DFT results

Compound  Symmetry  System  Method  Remark  sum of Cu atomic spin populations [electrons]  sum of Hf atomic spin populations [electrons]  sum of O atomic spin populations [electrons]  sum of S atomic spin populations [electrons]
monoclinic HfO2  P21/c  S on O's site next to interstitial Cu, charge 0, spin 1/2, on the O site with 3 Hf at a mean 2.08 Å, about C1 symmetry  PBEsol on HSE06 geometries  this charge is never the stable one  0.26  0.35  0.38  0.01